We ran PBE0-D3(BJ)//ωB97X-D3(BJ) on the gas-phase dissociative ionization e⁻ + GaCpMe → GaCp + CH3⁺ + 2 e⁻ (remark: not checked against measurements) and found that its minimum energy thermochemically required for the reaction at 0 K is 10.31 eV.